With r2SCAN+rVV10, we obtain for an isolated slab with 8 metal-atom layers built from bulk P21/c HfO2 in the (-101) orientation (with 2 × (O replaced by 2 F) on each face per 35 Å² cell) (remark: not checked against measurements) a mean cation–O bond length for 3-coordinate O at the surface of 2.06 Å and an avg. Bader charge of surface O (CN = 3) of -1.29 e.